NbRuPdCu (Pmmm) (on the lattice of NbRuNiCu) was studied in DFT (PBEsol), where its mean nearest-neighbor separation equals 2.567 Å and its average of the 12 shortest interatomic distances from the Pd site equals 2.645 Å.

Within DFT (PBEsol), MnIrRhSn (Pmmm) (on the lattice of MnCoIrSn) is found to have a mean nearest-neighbor separation of 2.651 Å and an average of the 12 shortest interatomic distances from the Rh site of 2.728 Å.

gold copper scandium telluride (AuCuSc₂Te₄) (#121) (in the AuCuIn₂Te₄ lattice) was studied in r2SCAN meta-GGA, where its mean nearest-neighbor separation equals 2.673 Å and its average of the 4 shortest interatomic distances from the Sc site equals 2.805 Å.

ZnSiO3 (Amm2) (on the lattice of ZnGeO3) was studied in HSE06 hybrid DFT, where its mean nearest-neighbor separation equals 1.731 Å and its average of the 4 shortest interatomic distances from the Si site equals 1.678 Å.

Within r2SCAN meta-GGA, intermetallic Mo₄Al₃ (#191) (in the Nb₄Al₃ lattice) is found to have a mean nearest-neighbor separation of 2.649 Å and an avg. 1NN shell distance (Mo site) of 3.037 Å.

lead aluminum niobium oxide (Pb₂AlNbO₆) (#225) (+1.2% [001]/[110] shear strain) was studied in r2SCAN meta-GGA, where its mean nearest-neighbor separation equals 2.101 Å, its shortest Pb–X distance (X in the first shell) equals 2.758 Å and its longest Pb bond length in the first coordination shell equals 2.792 Å.

Within DFT (PBEsol), Ge3CO8 (P1) (on the lattice of Si3CO8) is found to have a mean nearest-neighbor separation of 1.594 Å and an average of the 4 shortest interatomic distances from the Ge site of 1.758 Å.

Within r2SCAN meta-GGA, RbInSbH (P3m1) (on the lattice of RbGaSbH) is found to have a mean nearest-neighbor separation of 2.260 Å and an avg. 1NN shell distance (In site) of 1.801 Å.

Within DFT (PBEsol), zirconium niobium nitride (Zr₃NbN₄) (#221) (in the Ti₃NbN₄ lattice) is found to have a mean nearest-neighbor separation of 2.129 Å and an average of the 6 shortest interatomic distances from the Zr site of 2.129 Å.

Within r2SCAN+D3(BJ), titanium tin platinum sulfide (TiSnPtS₆) (#156) (in the TiSnPtSe₆ lattice) is found to have a mean nearest-neighbor separation of 2.504 Å and an average of the 3 shortest interatomic distances from the S site of 2.504 Å.

Within DFT (PBEsol), lanthanum scandium oxide (La₄Sc₂O₉) (#156) (in the La₄Y₂O₉ lattice) is found to have a mean nearest-neighbor separation of 2.271 Å and an average of the 4 shortest interatomic distances from the Sc site of 2.161 Å.

AcLaTl₂Se₂S₂ (#10) (+0.75% [010]/[100] shear strain) was studied in r2SCAN meta-GGA, where its mean nearest-neighbor separation equals 3.051 Å, its shortest Ac–X distance (X in the first shell) equals 3.000 Å and its longest Ac bond length in the first coordination shell equals 3.108 Å.

Within r2SCAN meta-GGA, V₂CGe (#194) (+1.12% [1-100]/[11-20] shear strain) is found to have a mean nearest-neighbor separation of 2.172 Å, a shortest V–X distance (X in the first shell) of 2.028 Å and a longest V bond length in the first coordination shell of 2.041 Å.

Within r2SCAN meta-GGA, magnesium cadmium telluride (MgCd₂Te₃) (#36) (ε = -2.25% along [001], all other strain components zero) is found to have a mean nearest-neighbor separation of 2.788 Å, a shortest Mg–X distance (X in the first shell) of 2.768 Å and a longest Mg bond length in the first coordination shell of 2.777 Å.

Within r2SCAN meta-GGA, BaGaSiF (#129) (in the BaAlSiF lattice) is found to have a mean nearest-neighbor separation of 2.604 Å and an average of the 4 shortest interatomic distances from the Ga site of 2.578 Å.

Within DFT (PBEsol), BaRh2Ge2 (I4/mmm) (on the lattice of BaAg2Ge2) is found to have a mean nearest-neighbor separation of 2.704 Å and an average of the 4 shortest interatomic distances from the Rh site of 2.505 Å.

Hf₂TaCN (#160) (in the Hf₂ZrCN lattice) was studied in r2SCAN meta-GGA, where its mean nearest-neighbor separation equals 2.294 Å and its average of the 3 shortest interatomic distances from the Ta site equals 2.260 Å.

Within DFT (PBEsol), zinc nitride (ZnN₂) (#12) (in the HgN₂ lattice) is found to have a mean nearest-neighbor separation of 1.853 Å and an average of the 10 shortest interatomic distances from the Zn site of 3.493 Å.

Within DFT (PBEsol), Ag2SnGeAs2 (P1) (on the lattice of Au2SnGeAs2) is found to have a mean nearest-neighbor separation of 2.498 Å and an average of the 4 shortest interatomic distances from the Ag site of 2.547 Å.

Within r2SCAN meta-GGA, cobalt aluminum silicide (Co₂AlSi₂) (#164) (under biaxial strain of +3% in the (0001) plane, other dimensions fixed) is found to have a mean nearest-neighbor separation of 2.294 Å, a shortest Al–X distance (X in the first shell) of 2.428 Å and a longest Al bond length in the first coordination shell of 2.428 Å.

intermetallic Ru₄Al₃In₉ (#1) (under biaxial strain of +2.4% in the (001) plane, other dimensions fixed) was studied in r2SCAN meta-GGA, where its mean nearest-neighbor separation equals 2.648 Å, its shortest In–X distance (X in the first shell) equals 2.639 Å and its longest In bond length in the first coordination shell equals 3.354 Å.

Within r2SCAN meta-GGA, TiZrCN (#160) (in the HfZrCN lattice) is found to have a mean nearest-neighbor separation of 2.284 Å and an average of the 6 shortest interatomic distances from the Ti site of 2.273 Å.

Cs2NaGaBr6 (Fm-3m) (on the lattice of Cs2NaInBr6) was studied in r2SCAN meta-GGA, where its mean nearest-neighbor separation equals 2.894 Å and its average of the 6 shortest interatomic distances from the Ga site equals 2.573 Å.

Within r2SCAN meta-GGA, magnesium zinc oxide (Mg₃Zn₂O₅) (#139) (+1.8% [001]/[100] shear strain) is found to have a mean nearest-neighbor separation of 2.099 Å, a shortest O–X distance (X in the first shell) of 2.081 Å and a longest O bond length in the first coordination shell of 2.155 Å.

Within HSE06 hybrid DFT, strontium calcium bismuth sulfide (Sr₂Ca₂Bi₂S) (#139) (ε = -4.5% along [001], all other strain components zero) is found to have a mean nearest-neighbor separation of 2.878 Å, a shortest Bi–X distance (X in the first shell) of 3.240 Å and a longest Bi bond length in the first coordination shell of 3.771 Å.

magnesium titanium nitride (MgTiN₂) (#166) (in the MgZrN₂ lattice) was studied in r2SCAN meta-GGA, where its mean nearest-neighbor separation equals 2.217 Å and its average of the 6 shortest interatomic distances from the Ti site equals 2.175 Å.

La2GaSi2 (P4/mbm) (on the lattice of Y2GaSi2) was studied in r2SCAN meta-GGA, where its mean nearest-neighbor separation equals 2.647 Å and its average of the 15 shortest interatomic distances from the La site equals 3.274 Å.

Al₄SiC₄ (#186) (ε = +2.25% along [11-20], all other strain components zero) was studied in r2SCAN meta-GGA, where its mean nearest-neighbor separation equals 1.942 Å and its shortest Al–X distance (X in the first shell) equals 1.914 Å.

intermetallic Nb₂W₃Al (#166) (in the Nb₂V₃Al lattice) was studied in r2SCAN meta-GGA, where its mean nearest-neighbor separation equals 2.624 Å and its average of the 6 shortest interatomic distances from the W site equals 2.504 Å.

Within r2SCAN meta-GGA, Ga₇P₃As₂Sb₂ (#160) (+2.4% [11-20]/[0001] shear strain) is found to have a mean nearest-neighbor separation of 2.431 Å, a shortest As–X distance (X in the first shell) of 2.454 Å and a longest As bond length in the first coordination shell of 2.475 Å.

Ge₂ZrTiO₈ (#44) (in the Hf₂ZrTiO₈ lattice) was studied in HSE06 hybrid DFT, where its mean nearest-neighbor separation equals 1.971 Å and its average of the 6 shortest interatomic distances from the Ge site equals 2.011 Å.

diindium pentatelluride (#87) (under biaxial strain of -4.5% in the (001) plane, other dimensions fixed) was studied in r2SCAN meta-GGA, where its mean nearest-neighbor separation equals 2.848 Å, its shortest In–X distance (X in the first shell) equals 2.820 Å and its longest In bond length in the first coordination shell equals 2.820 Å.